{"compound": "RbScO2", "space_group": "P6_3/mmc, #194", "system": "3 GPa", "method": "PBEsol", "lowest zone-center optical phonon frequency (negative if imaginary) [cm^-1]": 74.52}
{"compound": "Rb2AgRhH6", "space_group": "P-3m1, #164", "system": "(0001) plane strained biaxially by -4.5%", "method": "r2SCAN", "remark": "without LO-TO splitting", "maximum zone-center phonon frequency (no LO-TO splitting) [cm^-1]": 1848}
{"compound": "SnGe2SeTe2", "space_group": "P3m1", "method": "LDA", "remark": "without LO-TO splitting", "maximum zone-center phonon frequency (no LO-TO splitting) [cm^-1]": 182}
{"compound": "Cu3In2ScO6", "space_group": "C2/m, #12", "method": "PBEsol", "electron effective mass [m₀]": 0.63}
{"compound": "MgY3O", "space_group": "Pm-3m, #221", "method": "r2SCAN", "mass per unit volume [g/cm^3]": 4.511, "⟨dNN⟩ [Å]": 2.618, "length of lattice vector a [Å]": 4.835, "average nearest-neighbor distance at the 2-coordinate Y site [Å]": 2.417}
{"compound": "Cu2InGaS4", "space_group": "I-4, #82", "system": "[001], [110] shear strain component = +3.6%", "method": "PET-OMat-S (machine-learned potential)", "energy difference ΔE with respect to the unstrained lattice [meV per atom]": 3.292, "τ_shear [GPa]": 1.471}
{"compound": "CsSrCO3F", "space_group": "P-6m2", "system": "+1.5% biaxial strain in the (11-20) plane", "method": "r2SCAN", "length of lattice vector a [Å]": 5.411, "lattice constant c [Å]": 5.018, "mass per unit volume [g/cm^3]": 3.960, "⟨dNN⟩ [Å]": 1.893, "shortest bond length from C to its first coordination sphere [Å]": 1.288, "longest C bond length in the first coordination shell [Å]": 1.292}
{"compound": "Rb6Te2SeS", "space_group": "P3, #143", "method": "r2SCAN+SOC", "cell volume per atom [A^3/atom]": 42}
{"compound": "KBaHgBi", "space_group": "F-43m", "method": "PBEsol", "remark": "doubtful", "low-frequency dielectric constant": 33}
{"compound": "HfZr3Ir4As4", "space_group": "P-43m, #215", "method": "HSE06", "orientationally averaged effective hole mass (harmonic average) [m₀]": 0.232, "energy of mixing ΔE_mix (reference states: ZrIrAs and HfIrAs, both in space group F-43m) [meV per atom]": -0.739}
{"compound": "FrRb3Br4", "space_group": "Cmmm, #65", "method": "PBEsol+D4+SOC", "lowest zone-center optical phonon frequency (negative if imaginary) [cm^-1]": 25.63}
{"compound": "Cd2HgZnSe4", "space_group": "Pmm2", "method": "HSE06", "length of lattice vector a [Å]": 4.260, "cell parameter along the b axis [Å]": 8.538, "lattice constant c [Å]": 6.054, "mass per unit volume [g/cm^3]": 6.083, "⟨dNN⟩ [Å]": 2.569, "avg. distance from Se to its 4 NNs [Å]": 2.617}